DFT results

formula  symmetry  system  method  remark  result
hydroxyl-terminated monoclinic HfO2(-111) with 2.3 terminal and 2.3 bridged OH per nm²  -  band of the C-C stretch of CH3 bonded to C (2 modes per cell) at the reacting site after the step O-H* + GaEt3 → O-GaEt2* + C2H6, cell area 1.3 nm²  r2SCAN+rVV10  such values missed their lab check in r2SCAN+rVV10; the product may have lower forms  harmonic wavenumber of the lowest mode in the band 1018 1/cm; harmonic wavenumber of the highest mode in the band 1024 1/cm
clean (110) surface of molybdenum  -  N atom (bonded to 2 C and Si, and to Mo of the surface; one of 2 alike) of intact adsorbed SiH2(NEt2)2, θ = 0.65 nm⁻²  RPBE ΔSCF on r2SCAN+rVV10 geometries  its lab check passed, but had no case like this; at best metastable, as a reacted form is lower  EB(N 1s) (EF = 0, calibrated to one experimental line) 398.80 eV
β-Si3N4(0001) with 6.0 NH2 and 6.0 NH per nm²  -  Si atom (in C4H13N2Si; bonded to H and 2 N, and to N of the surface) of the adsorbed product of the step N-SiH2(NEt2)* + NH2 → N-SiH(NH2)(NEt2)* + H (earlier: SiH2(NEt2)2 binds at N-H and loses NEt2 as HNEt2), coverage 0.67 per nm²  r2SCAN on r2SCAN+rVV10 geometries  the product may have lower forms  Si Bader charge (ground state) 2.99 e; QTAIM charge of Si in the presence of the core hole, including the hole's charge 2.78 e; extra electrons in the adsorbate's Bader volumes with the core hole relative to the ground state (overestimate of charge transfer) 0.31
4H-SiC  P63mc  Si on C's site next to interstitial O, on the hexagonal site of C, net spin 0 μB at charge +2 and 1 μB at charge +1, in a metastable form at charge +1  DD-r2SCAN + one-dimensional multiphonon theory with HSE06 coupling  one charge is never the lowest (negative U); depends on where the coupling is taken; such values missed their lab check badly, and real capture can be far faster  σp (direct multiphonon, 300 K, q = +1) 5.6e-18 cm²
alpha-quartz SiO2  -  pair made of an arsenic dopant on a silicon site and a magnesium dopant on a silicon site (AsSi–MgSi), most favourable atomic arrangement for each defect charge  HSE06  not checked against measurements  relaxation volume in charge state 0 21.8 Å³
Ru(0001) slab with an ordered (2×2) overlayer of O adatoms in threefold hcp positions (¼ monolayer)  -  surface Ru atom (bonded to O and 9 Ru, and to N of the adsorbate; 0.9 Å below the adsorbate-free surface's top heavy atom; one of 2 alike) beside intact adsorbed Hf(NEtMe)4, θ = 0.57 nm⁻²  r2SCAN on r2SCAN+rVV10 geometries  -  Ru Bader charge (ground state) 0.28 e; QTAIM charge of Ru in the presence of the core hole, including the hole's charge -0.01 e
bare α-Al2O3(0001)  -  ordered monolayer of the carboxylic acid C7HF5O2 (R-COOH → RCOO* + H*, R = pentafluorophenyl, H* on a surface anion), 2.04 molecules per nm², 2 per cell  r2SCAN+rVV10 on rev-vdW-DF2 geometries  this kind of calculation missed its lab check; such changes were mostly too negative; a surface atom has sunk, which raises the work function, and another form may be as low  ΔΦ (vacuum level shift, no band bending) 0.24 eV
a-InGaZnO4 (cooling rate 3 K/ps)  -  O atom (neighbours Zn at 1.88 Å (which has 4 O), Zn at 1.93 Å (4 O), Zn at 2.11 Å (4 O), In at 2.13 Å (3 O); 2.5 Å from the defect) at an O vacancy (charge 0; the missing O was bonded to 2 In and 2 Zn; nearest metals In at 1.9 Å, In at 1.9 Å, Zn at 2.2 Å, Zn at 2.3 Å and Ga at 3.4 Å)  LAK ΔSCF on r2SCAN geometries  not checked against measurements; a learned potential made the glass  oxygen 1s core-level binding energy minus its mean value in the film without defects 0.04 eV
trigonal Al3 Ni2  P-3m1, trigonal  Sc solute, chemical potentials bounded by the elemental phases or spontaneous vacancy formation, competing compounds not considered  optB86b-vdW on r2SCAN geometries  the same calculation in r2SCAN missed its lab check; this route is in doubt  equilibrium activation energy Q for diffusion via Al vacancies in the Ni-rich limit, measured from its lowest-energy site 2.45 eV; equilibrium Ea for Al-vacancy-assisted diffusion from the ground-state site, Al-rich 3.48 eV
hydroxyl-covered monoclinic ZrO2(-111) with a bridging OH density of 4.5 × 10¹⁴ cm⁻²  -  N atom (in C4H13N2Si; bonded to 2 C and Si, and to Zr of the surface) of the adsorbed product of the step O-H* + SiH(NMe2)3 → O-SiH(NMe2)2* + HNMe2, θ = 0.75 nm⁻²  r2SCAN+rVV10  the product may have lower forms  shortest N–C bond length 1.47 Å; N-C bond length (max) 1.48 Å; interatomic distance between bonded N and Si atoms 1.80 Å; length of the N-Zr bond to the substrate 2.50 Å; perpendicular height above the outermost heavy atom of the adsorbate-free substrate 1.3 Å
amorphous InGaO_x (In/Ga = 2/1)  -  O atom (bonded to 2 In and 2 Ga; 3.48 Å from the defect) at interstitial H (charge -1; as a hydroxyl; nearest metals In at 2.5 Å, In at 2.6 Å, In at 2.7 Å, Ga at 2.8 Å and Ga at 3.1 Å)  r²SCAN  not checked against measurements; a learned potential made the glass; metals trap two of the electrons, and in HSE06 such forms are almost never as stable as charge +1; includes a lasting rearrangement of the glass; without the cell's charged background, about 0.2 eV higher per unit of positive charge; with the core hole its sign may differ  O 1s binding energy shift without final-state effects, relative to the O average in the defect-free film 0.22 eV; change in the atom's initial-state O 1s binding energy on introducing the defect 0.13 eV
Rh(100) slab, initially bare, with F surface coverage of 7.0 atoms per square nanometre  -  1.15 nm² surface cell  r2SCAN+rVV10  its electronic state is in doubt; this method missed its lab check on level shifts  work function 6.56 eV; ΔΦ relative to the unmodified surface 1.35 eV
adsorbate-free W(110)  -  reaction TiCl2* → TiCl* + Cl* (further dissociation; following TiCl4 → TiCl3* + Cl* and then TiCl3* → TiCl2* + Cl*; the grafted Ti is bonded to four W of the surface), 1.13 nm² surface cell  RPBE//r2SCAN+rVV10  not checked against measurements  activation barrier 0.77 eV; reverse barrier -0.01 eV
wurtzite AlN  P63mc  Hf on Al's site next to a vacancy of N, net spin 1 μB at charge +3 and 0 μB at charge +2  DD-r2SCAN  the pair isn't bound at some charges; such barriers missed their lab check, and real ones can be far lower  classical hole capture barrier at charge +2 from the configuration coordinate diagram 0.00 eV; Marcus barrier for hole capture in charge state +2 0.00 eV
amorphous GaZnO_x (Ga/Zn = 1/5)  -  O atom (of a hydroxyl; neighbours Zn at 2.01 Å (which has 4 O), Zn at 2.04 Å (4 O), Zn at 2.11 Å (4 O); H at 0.992 Å; 0.99 Å from the defect) at interstitial H (charge -1; as a hydroxyl; nearest metals Zn at 2.4 Å, Ga at 2.4 Å, Zn at 2.5 Å, Zn at 2.7 Å and Zn at 2.7 Å)  HSE06 ΔSCF on r2SCAN geometries  a learned potential made the glass; metals trap two of the electrons, and in HSE06 such forms are almost never as stable as charge +1; includes a lasting rearrangement of the glass; without the cell's charged background, about 0.2 eV higher per unit of positive charge  oxygen 1s core-level binding energy minus its mean value in the film without defects 0.64 eV